Calculations on the reaction Si-H* + Si2Cl6 → Si-Cl* + SiH(SiCl3)Cl2 (ligand's swap with surface hydrogen; SiCl3 = trichlorosilyl) on H-terminated Si(100)-(2×1) with one H per dimer atom (1.18 nm² cell) with r²SCAN+rVV10 yield a Δμ_⊥ per cell (TS minus unreacted surface, positive toward vacuum) of -0.38 e Å, a q_Hirshfeld(reacting H) at the TS of -0.09 e, a q_Hirshfeld(reacting Cl) at the TS of -0.10 e and a change in outward dipole moment per cell from the pre-reaction to the post-reaction surface (any gaseous product removed) of -0.13 e Å.